DFT results

DFT (PBEsol) gives the band of the antisymmetric B-H stretch of BH2 bonded to Si (one mode per cell) at the reacting site after the step BH3(g) → BH2* + H* (at an adatom and the nearest rest atom (bare Si and bare Si)) on clean Si(111)-2×2 with adatoms (1.5 nm² cell) (remark: the product may have lower forms) a harmonic wavenumber of 2577 cm-1.

r2SCAN+rVV10 predicts that the band of the bend of OH bonded to two Hf (the lower in wavenumber of 2 such; 3 modes per cell) on hydroxylated monoclinic HfO2(-111), with 2.3 terminal OH and 2.3 bridging OH per nm² (1.3 nm² cell) (remark: such values missed their lab check in r2SCAN+rVV10) has a harmonic wavenumber (intensity-weighted mean) of 944 cm-1 and a harmonic wavenumber with D in place of H of 689 cm-1.